First-principles data

The (100) surface of Pd2Au2Bi (P4/mbm) (14.5 Å film) was studied in LDA, where its electronic density of states near the Fermi level (within about 0.2 eV) equals 0.455 states/eV per atom.